First-principles data

According to G0W0 from r2SCAN, BaNi2(AsO4)2 in R-3 has a least direct gap within one spin by G0W0 from r2SCAN of 4.74 eV, a splitting of the conduction edge between the spins by G0W0 from r2SCAN of 0.00 eV, a band gap by G0W0 from r2SCAN of 4.61 eV and a splitting of the valence edge between the spins by G0W0 from r2SCAN of 0.00 eV.
At the PBE+U level, Fe4O5 in Cmcm, #63 shows a net moment of 0.22 μB/atom.
At the DFT (PBE) level, Os5W2SiB2 in P4/mbm, #127 shows a volume of 12.6 Å³/atom.
According to r2SCAN meta-GGA, K2Mn3S4 in C222 has a volume of 23.2 Å³/atom.